At the PBE0-D3(BJ) level, the gas-phase reaction MoCl5 → MoCl4 + Cl shows a R(Mo-Cl_LG) in the reactant, LG = leaving group of 2.291 Å, a total WMBO to the leaving ligand of 0.89, a relaxed bond force constant k_relaxed for the bond that dissociates of 210 N/m, a sum of Bader atomic charges over the leaving ligand in the reactant of -0.46 e and an electronic dissociation energy with fragments kept at their geometries in the reactant of 248 kJ mol⁻¹.
According to PBE0-D3(BJ), the gas-phase reaction MoCl4(NH2) → MoCl3(NH2) + Cl has a R(Mo-Cl_LG) in the reactant, LG = leaving group of 2.306 Å, a total WMBO to the leaving ligand of 0.84, a relaxed bond force constant k_relaxed for the bond that dissociates of 196 N/m, a sum of Bader atomic charges over the leaving ligand in the reactant of -0.51 e and an electronic dissociation energy with fragments kept at their geometries in the reactant of 289 kJ mol⁻¹.
At the PBE0-D3(BJ) level, the gas-phase reaction MoCl4(OiPr) → MoCl3(OiPr) + Cl shows a R(Mo-Cl_LG) in the reactant, LG = leaving group of 2.324 Å, a total WMBO to the leaving ligand of 0.78, a relaxed bond force constant k_relaxed for the bond that dissociates of 182 N/m, a sum of Bader atomic charges over the leaving ligand in the reactant of -0.52 e and an electronic dissociation energy with fragments kept at their geometries in the reactant of 307 kJ mol⁻¹.
According to PBE0-D3(BJ), the gas-phase reaction Mo(NtBu)2Cl2 → Mo(NtBu)2Cl + Cl has a R(Mo-Cl_LG) in the reactant, LG = leaving group of 2.289 Å, a total WMBO to the leaving ligand of 0.76, a relaxed bond force constant k_relaxed for the bond that dissociates of 235 N/m, a sum of Bader atomic charges over the leaving ligand in the reactant of -0.57 e and an electronic dissociation energy with fragments kept at their geometries in the reactant of 438 kJ mol⁻¹.
According to PBE0-D3(BJ), the gas-phase reaction MoCl6 → MoCl5 + Cl has a R(Mo-Cl_LG) in the reactant, LG = leaving group of 2.279 Å, a total WMBO to the leaving ligand of 0.94, a relaxed bond force constant k_relaxed for the bond that dissociates of 202 N/m, a sum of Bader atomic charges over the leaving ligand in the reactant of -0.39 e and an electronic dissociation energy with fragments kept at their geometries in the reactant of 231 kJ mol⁻¹.